1. the reaction HCOOH* → HCOO* + H* on Pt(111): harmonic transition-state theory on rev-vdW-DF2 (remark: this method missed its lab check on barriers) log10 of the forward rate constant in s⁻¹ at 200 °C 8.2, log10 of the forward rate constant in s⁻¹ at 300 °C 8.9, log10 of the forward rate constant in s⁻¹ at 400 °C 9.5, log10 of the backward rate constant in site⁻¹ s⁻¹ at 300 °C and unit coverages 7.8, log10 of the reactive sticking probability at 300 °C -2.3
2. N2H4* + F* → NH2NH* + HF* on Ir(100): RPBE//rev-vdW-DF2 (remark: a lower minimum lies just before the saddle) Ea relative to separately adsorbed reactants 0.00 eV
3. single Pb atom on suspended graphene with a hexavacancy (one C6 ring missing) whose 6 rim atoms are each saturated with one F, where it lands, in a periodic sheet of 72 atoms: r2SCAN+rVV10 adatom-side work function 4.05 eV
4. clean AlN(000-1) 2x2, Al adatom model, reaction CBr4(g) → CBr3* + Br* (dissociative adsorption; CBr3 goes to the Al adatom and Br to the N rest atom) at an adatom and the nearest rest atom (bare Al and bare N), 1.00 nm² cell: HSE06-D3(BJ)//r2SCAN+rVV10 (remark: not checked against measurements) energy of the product relative to the separated reactants -2.98 eV
5. monoclinic ZrO2 (space group P21/c), Ni on Zr's site, net spin 2 μB at charge -2 and 1 μB at charge -3: HISS (remark: one vibration describes it poorly; from an extrapolated curve; such values missed their lab check) dimensionless Huang–Rhys coupling constant S for the defect relaxing in charge state -3 from its charge -2 geometry 68
6. SiCl4 on the Si-terminated (112) surface of tetragonal MoSi2 bearing 4.0 PF3 species per nm², 1.24 nm² cell: optB88-vdW//rev-vdW-DF2 (remark: the same calculation in rev-vdW-DF2 missed its lab check on clean surfaces; the surface itself rearranges; the layer rearranges into a lower form than its reference; an adsorbed state may be short-lived; the layer has a lower arrangement that the search missed; the search may have missed a lower arrangement of the layer) adsorption energy (negative values indicate binding) -0.51 eV, adsorption energy penalty vs. the clean surface (positive = weaker binding) 0.01 eV
7. O_i near the SiO2/Si0.75Ge0.25(001) interface, Si0.75Ge0.25 strained to Si, 1.8 Å into the Si0.75Ge0.25 from interface 1, bonded to 2 Si at charge 0, bonded to 2 Si at charge -2: TASK (remark: one site in one model; its rebonding leaves an atom further out short of a bond; the defect moves or rebonds away from this site; its depth differs with its charge; the same calculation in HSE06 missed its lab check) effective correlation energy U (negative for negative-U behavior), charge state -1 -2.62 eV
8. In-Ga-Zn oxide (amorphous, 1:4:1 metal atomic ratio), O atom (of a hydroxyl; neighbours Ga at 1.88 Å (which has 4 O), In at 2.10 Å (6 O); H at 0.974 Å; 0.97 Å from the defect) at interstitial H (charge -1; as a hydroxyl; nearest metals Ga at 2.5 Å, Ga at 2.6 Å, In at 2.8 Å, Ga at 2.8 Å and Ga at 3.6 Å): LAK on r2SCAN geometries (remark: such values missed their lab check; a learned potential made the glass; metals trap two of the electrons, and in HSE06 such forms are almost never as stable as charge +1; the sign means little, as η is near 1) nuclear quadrupole coupling constant C_Q of ¹⁷O -6.52 MHz, EFG asymmetry parameter η 0.97
9. polar orthorhombic (Pca21) ZrO2 with Sc on 12.5% of the cation sites and Mo on 6.25% of the cation sites, stress-free, one quasi-random Zr26Sc4Mo2O64 cell, lowest unconstrained path found for polarization reversal in 32 formula units: r2SCAN+rVV10 VTS per cation 33.98 Å3, calculated bandgap energy (at the transition state) 2.39 eV
10. gaseous Mg(CH3)Cp: ωB97X-D3(BJ) μ 0.75 D
11. Zr(CH3)CpCl2 adsorbed on Al-terminated D023-ZrAl3(110): RPBE//rev-vdW-DF2 (remark: the same calculation in rev-vdW-DF2 missed its lab check) E_f (vs. Zr(s), CH4(g), HCl(g), H2(g)) 3.19 eV
12. amorphous ternary oxide containing indium and zinc in a mole ratio of 1 to 2, O atom (bonded to 2 In and 2 Zn; 3.02 Å from the defect) at an O vacancy (charge +2; the missing O was bonded to 1 In and 3 Zn; nearest metals Zn at 2.5 Å, In at 2.8 Å, Zn at 2.9 Å, Zn at 3.0 Å and Zn at 3.1 Å): HSE06 on r2SCAN geometries (remark: such values missed their lab check; a learned potential made the glass) nuclear quadrupole coupling constant C_Q of ¹⁷O 2.55 MHz
13. gas-phase dissociative electron attachment e⁻ + CrO2(OH)(OiPr) → CrO2(OiPr)⁻ + OH: r2SCAN-D4//ωB97X-D3(BJ) (remark: not checked against measurements; the double hybrid and the other functionals disagree) Eth (thermochemical, 0 K) 1.64 eV
14. uncovered Al(111) surface, reaction Et* + H* → C2H6 (ligand's removal by adsorbed hydrogen; following C2H6 → Et* + H*), 1.10 nm² cell: r2SCAN+rVV10 zero-point energy difference between transition state and initial state -0.04 eV, zero-point energy correction to the reaction energy to the separated products 0.13 eV
15. magnesium monoxide (MgO) (space group #225), Ga substitutional on Mg paired with a F substitutional on O, charge +1, spin 1/2, about C4v symmetry, nucleus: Mg with 1 F at 1.95 Å and 5 O at 1.99 to 2.10 Å, 4.49 Å from the atom with the most spin: HSE (remark: this charge is never the stable one; the isotropic part lacks core polarization) ²⁵Mg isotropic hyperfine coupling constant -2.76 MHz, b(²⁵Mg) = (A∥ − a)/2 -0.21 MHz
16. vapor-phase ligand metathesis of SiHCl(CH3)2 with AlH3 giving SiH2ClCH3 and AlH2(CH3): PW6B95-D3(BJ)//ωB97X-D3(BJ) (remark: not checked against measurements) ΔHr(T = 298 K) 6.6 kJ mol⁻¹
17. Si2N2O (space group Cmc21), Al on Si's site next to F on O's site, charge -1, spin 1/2, about C1 symmetry, nucleus: Si with 1 O at 1.63 Å and 3 N at 1.71 to 1.73 Å, 3.1 Å from the atom with the most spin: HSE (remark: this charge is never the stable one; the isotropic part lacks core polarization) A_iso(²⁹Si) -33.8 MHz, ²⁹Si anisotropic hyperfine parameter b (with A∥ = a + 2b) -2.63 MHz
18. bare (111) face of Cu, one impact of a neutral 5 eV Cl atom, incident along the normal, on a line that passes 0.71 Å from Cu at the top and 1.90 Å from Cu at the top, slab at 0 K, depths below the host's highest atom, negative above it: r2SCAN molecular dynamics (remark: one trajectory, not a mean) instantaneous depth of the bombarding particle 1.3 fs into the trajectory -3.22 Å, instantaneous depth of the bombarding particle 11.4 fs into the trajectory -2.59 Å, instantaneous depth of the bombarding particle 21 fs into the trajectory -1.96 Å, instantaneous depth of the bombarding particle 31.9 fs into the trajectory -1.36 Å, instantaneous depth of the bombarding particle 34.1 fs into the trajectory -1.31 Å, instantaneous depth of the bombarding particle 53.8 fs into the trajectory -1.41 Å
19. reaction Ni2Al3(s) + Ni(EtCp)2(g) → 3 NiAl(s) + 19/2 C(s) + 9/2 CH4(g): rev-vdW-DF2 (remark: this method missed its lab check, putting depositions too far uphill) electronic energy of reaction -6.59 eV, ΔrG at 200 °C, pi = 1 bar for every gas -8.70 eV, ΔrG at 300 °C, pi = 1 bar for every gas -9.09 eV, ΔrG at 400 °C, pi = 1 bar for every gas -9.46 eV
20. In-Ga-Zn oxide (amorphous, 2:1:3 metal atomic ratio), O atom (bonded to 1 In, 1 Ga and 1 Zn at 1.81 to 2.12 Å), defect-free, quenched sample 7: HSE06 on r2SCAN geometries (remark: such values missed their lab check; a learned potential made the glass) nuclear quadrupole coupling constant C_Q of ¹⁷O 5.74 MHz
21. In-Ga-Zn oxide (amorphous, 1:2:1 metal atomic ratio), Ga atom (bonded to 5 O at 1.83 to 2.15 Å), defect-free, quenched sample 7: HSE06 on r2SCAN geometries (remark: such values missed their lab check; a learned potential made the glass) ⁷¹Ga quadrupole coupling constant (C_Q) -22.9 MHz
22. wurtzite zinc monoxide (space group #186), missing O atom paired with a Na substitutional on Zn, net spin 1 μB at charge 0 and 0 μB at charge -1: HSE (remark: one charge is never the lowest (negative U)) total mass-weighted distortion ΔQ (0/-1) 5.31 amu^½ Å, peak atomic displacement for the 0/-1 charge-state pair 0.39 Å
23. Al2O3 on GaAs(001) with As termination, Al atom (bonded to 4 O at 1.79 to 1.91 Å and 1 Cl at 2.32 Å; bonded to the added Cl; 2.1 Å into the amorphous Al2O3 from the interface) at an As dangling bond (backed by two Ga) with added Cl (charge 0; 0.5 Å into the GaAs from the interface) in a stack: r2SCAN ΔSCF on HSE06 geometries (remark: atoms' shifts narrowly missed their lab check; one small model of the interface; the passivant doesn't stay bonded at the defect; the defect has rebonded away from its first site; the frozen core made Al's shifts 12% off in test molecules) ΔBE (Al 2p, same atom, with defect minus without) -0.24 eV
24. Ga vacancy near the SiO2/GaN(1-100) interface, 4.3 Å into the GaN from interface 2, at a site bonded to 4 N: r²SCAN (remark: one site in one model; the defect moves or rebonds away from this site; not converged with the cell's size; the same calculation in HSE06 missed its lab check) effective correlation energy U (negative for negative-U behavior), charge state +3 1.07 eV, effective correlation energy U (negative for negative-U behavior), charge state +2 -0.19 eV, effective correlation energy U (negative for negative-U behavior), charge state +1 -0.29 eV